wurtzite zinc monoxide, N dopant on an O site paired with a S dopant on an O site (N_O–S_O), charge +2, spin 1/2, about C1 symmetry, nucleus: Zn with 3 O at 1.91 to 1.95 Å and 1 S at 2.38 Å, 3.3 Å from the atom with the most spin; DD-PBE0 on HSE06 geometries (remark: the isotropic part lacks core polarization); ⁶⁷Zn Fermi contact parameter a: -5.66 MHz; Zn-67 anisotropic HFCC A_dip (A∥ = A_iso + 2A_dip): 2.63 MHz